crystal & space group & case & theory & remark & result \\
\hline
Nb₃MoN₄ & Pmm2 & +1.5% uniaxial strain along [010] & LAK & - & D(E) averaged from about 0.2 eV below to about 0.2 eV above E_F 0.262 states/eV per atom \\
InGaAlSb₃ & P3m1 & - & PET-MAD-S 1.6 (machine-learned potential) & without LO-TO splitting & highest optical phonon frequency at Γ 313 1/cm \\